| Compound | Space group | Case | Method | Remark | Result |
|---|---|---|---|---|---|
| Cu$_2$InMn (111) surface | Fm$\bar{3}$m | top layer a half-occupied layer of Mn, then Cu | DFT (r2SCAN) | - | local magnetic moment of the topmost Mn atoms 4.14 μB |
| Tm-123 (TmBCO) | - | (011) slab, top layer a half-occupied layer of O, then O and Cu | DFT (r2SCAN) | 4f moments left out | local magnetic moment of the topmost Cu atoms 0.47 μB |
| Tb₆CoTe₂ (010) surface | Pmc2₁, orthorhombic | terminated by Tb over Te | r2SCAN+rVV10 | 4f moments left out | local magnetic moment of the topmost Co atoms 0.17 μB |
| AgF$_6$Ru (10$\bar{1}$4) surface | R$\bar{3}$ | top layer F, then F | DFT (r2SCAN) | - | local magnetic moment of the topmost Ru atoms 1.56 μB |